crystal  space group  method  result
Sn₆MgZnO₈  No. 1  r2SCAN meta-GGA  directionally averaged hole effective mass (harmonic mean) 1.038 mₑ; excess enthalpy over a mechanical mixture of P-1 Sn₃ZnO₄ and P-1 Sn₃MgO₄ -0.413 meV atom⁻¹
magnesium metagermanate  No. 12  DFT (PBEsol)  directionally averaged hole effective mass (harmonic mean) 2.929 mₑ